Computed values

crystal; space group; case; functional; remark; result
dangling bond on a Si atom back-bonded to three Si, near the interface between SiO2 and Si-strained Si0.75Ge0.25(001); -; 0.8 Å from interface 2 on the Si0.75Ge0.25 side; DFT-HSE06; one site in one model; "net spin magnetic moment in charge state -1 0.00 μ_B; nearest-neighbor distance of the Si atom, to Si, charge state -1 2.379 angstrom; atomic charge of Si in the intrinsic atomic orbital basis, charge state -1 -0.29 e"
AlN(0001) with 0.75 ML NH2 + 0.25 ML NH3 on the surface Al atoms; -; tricarbonyl(cycloheptatriene)molybdenum adsorbed, cell footprint 1.00 nm², gas pressure set to 10 Pa; transition-state theory on rev-vdW-DF2//r2SCAN+rVV10; "not checked against measurements; the polar slab has an unscreened field"; lg θ_eq for molecular adsorption at 250 °C, with no reactions considered -8.9
reaction Ir(acac)(CO)2* + O* → Ir(CH3C(O)CC(CH3)O)(CO)2* + OH* on Ir(111) precovered with 7.4 O per nm²; -; 1.61 nm² cell, acac: acetylacetonate; rev-vdW-DF2; "this method missed its lab check on clean surfaces' barriers; the clean surface's cell may differ in width"; TS energy shift, covered minus clean surface, gas-referenced 2.36 eV
A-type La2O3; -; Y(La), total spin moment of 0 μB in the 0 charge state and 1 μB in the -1 charge state; DFT-r2SCAN; "one charge would lose its carrier to a band; such values missed their lab check"; "reorganization energy in charge state 0, from the optimized geometry of charge state -1 0.84 eV; Huang-Rhys parameter for charge state 0, from the relaxed geometry of charge state -1 25; effective vibrational energy ħΩ of the charge 0 state along the 0/-1 configuration coordinate 27 meV; effective vibrational energy ħΩ of the charge -1 state along the 0/-1 configuration coordinate 20 meV"
O-precovered Ru(0001) (0.25 ML, hcp sites, 2×2); -; "surface Ru atom (bonded to H and 9 Ru, and to C of the adsorbate; 1.2 Å below the adsorbate-free surface's top heavy atom) beside the adsorbed product of the step Ru(EtCp)2 → C14H17Ru* + H* (Ru(EtCp)2 dissociates at a C-H bond of an ethyl's CH3), coverage = 0.99/nm2"; r2SCAN on r2SCAN+rVV10 geometries; the product may have lower forms; "atoms-in-molecules (AIM) charge on Ru in the ground state 0.04 e; Bader charge on core-ionised Ru, counting the hole's positive charge -0.24 e"
AlSb; F-43m, #216; coherent twin interface on the (111) plane, periodic rotation twins 36 Å apart, stretched equally by 2% along both in-plane directions; TASK on r2SCAN geometries; "not checked against measurements; a shift away from the gap comes only from the repetition"; "calculated decrease in band gap 0.060 eV; valence band edge shift with respect to the perfect crystal -0.002 eV; E_CBM − E_CBM(perfect crystal) -0.062 eV"
unmodified tantalum (110); -; ordered monolayer of the thiol C10H5F17S (R-SH → RS* + ½ H2, R = 1H,1H,2H,2H-perfluorodecyl), 3.26 molecules/nm², 1 per cell; rev-vdW-DF2; "this kind of calculation missed its lab check; such tilts were far too large"; inclination of the molecular tails to the surface normal 36 deg
m-phase Hf0.5Zr0.5O2 (P21/c) containing lanthanum at 6.25% and tantalum at 6.25% of all cations; -; zero pressure, one Hf14Zr14La2Ta2O64 SQS; r2SCAN+rVV10; -; "effective coordination number of La 6.7; mean bond distance of La to its bonded neighbours 2.352 angstrom; effective coordination number of Hf 6.6; mean bond distance of Hf to its bonded neighbours 2.129 angstrom; effective coordination number of Zr 6.7; mean bond distance of Zr to its bonded neighbours 2.143 angstrom"